Calculated properties

In experiments on Fe (phase not stated), the mean surface energy is 1.915 J/m² (at high temperature, zero creep). Within GGA-PBEsol, the (111) surface of Fe (space group Fm-3m) (9.8 Å film) (remark: doubtful) is found to have a surface formation energy of 3.0 J m-2.

A 2D slab of tetragonal SiS2 (space group P4_2/nmc) (3 layers) was studied in PBE+D3(BJ), where its cleavage energy equals 0.3 J m-2.

ZrSnS4 (space group P2/m) was studied in PBE+D3(BJ), where its atomic volume equals 22 Å³ per atom.

Within GGA-PBEsol, a Ga-on-Sn substitution (site 1 of 2) in orthorhombic HfSn2SiO8 (space group Cmm2) (1 in 8) is found to have a substitution energy E_sub of 1.2 eV.

Within WC, cubic ZnPb (space group Pm-3m) is found to have a DOS within ~0.2 eV of E_F of 0.442 states/eV per atom and a mean magnitude of the group velocity on the Fermi surface of 13.15 10⁵ m/s.

Within GGA-PBEsol, a N-on-O substitution (site 4 of 4) in trigonal ordered Mg0.25Zn0.75O (space group P3m1) (1 in 16) is found to have a lattice parameter a of 3.239 angstrom, a unit-cell parameter c of 10.43 angstrom, a doped-site bond distance d_avg, averaged over the 4 nearest neighbours of 1.932 angstrom and a per-atom volume change ΔV/V_0 of -0.181 %.

orthorhombic SrHg2Si2 (space group Imm2) (under -1.2% of biaxial strain in the (001) plane (on the ordered crystal's own axes)) was studied in PBE+D4, where its DOS within ~0.4 eV of E_F equals 0.300 states/eV per atom.

the orthorhombic GeSi5 (100) surface (space group Imm2) (7.8 Å film, hydrogen-capped) was studied in PBE0@PBE, where its calculated smallest direct gap equals 2.552 eV.